| Formula | Functional | Remark | Thermochemical threshold at 0 K [eV] |
|---|---|---|---|
| gas-phase dissociative ionization e⁻ + AuMe2(PMe3) → AuMe(PMe3) + CH3⁺ + 2 e⁻ | B2GP-PLYP-D3(BJ)//ωB97X-D3(BJ) | not checked against measurements | 9.93 |
| the gas-phase dissociative electron attachment e⁻ + ZrOCl → ZrO + Cl⁻ | B2GP-PLYP-D3(BJ)//ωB97X-D3(BJ) | not checked against measurements; a ground state's spin is unsure | 1.34 |
| the gas-phase ion-pair formation e⁻ + FeCp(SiH3)(CO)2 → FeCp(CO)2⁺ + SiH3⁻ + e⁻ | r²SCAN-D4//ωB97X-D3(BJ) | not checked against measurements; the double hybrid and the other functionals disagree | 8.65 |
| dipolar dissociation (DD) channel e⁻ + MoO2HCl → H⁻ + [MoO2Cl]⁺ + e⁻ (gas phase) | PBE0-D3(BJ)//ωB97X-D3(BJ) | not checked against measurements | 11.62 |
| gas-phase dissociative ionization e⁻ + In(vinyl)2 → In(vinyl) + C2H3⁺ + 2 e⁻ | r²SCAN-D4//ωB97X-D3(BJ) | not checked against measurements | 10.11 |
| dipolar dissociation (DD) channel e⁻ + SeOF → F⁻ + [SeO]⁺ + e⁻ (gas phase) | B2GP-PLYP-D3(BJ)//ωB97X-D3(BJ) | not checked against measurements | 9.82 |
| gas-phase dissociative ionization e⁻ + CuCp2 → CuCp⁺ + Cp + 2 e⁻ | B2GP-PLYP-D3(BJ)//ωB97X-D3(BJ) | not checked against measurements | 9.05 |
| the gas-phase dissociative ionization e⁻ + BMeF2 → BF2 + CH3⁺ + 2 e⁻ | CCSD(T)//ωB97X-D3(BJ) | not checked against measurements | 14.47 |
| gas-phase negative ion formation via e⁻ + SiHBr2 → SiHBr⁻ + Br | ωB97M-V//ωB97X-D3(BJ) | not checked against measurements | 1.27 |
| gas-phase ion-pair formation e⁻ + MoCl3(OMe) → MoCl2(OMe)⁺ + Cl⁻ + e⁻ | CCSD(T)//ωB97X-D3(BJ) | not checked against measurements | 7.77 |
| gas-phase dissociative attachment (e + SbO(OH) → OH + SbO⁻) | B2GP-PLYP-D3(BJ)//ωB97X-D3(BJ) | not checked against measurements | 2.20 |
| C2H4⁺ + InF3 + 2e⁻ fragmentation channel of gas-phase InF3(C2H4) under electron impact | CCSD(T)//ωB97X-D3(BJ) | not checked against measurements | 11.22 |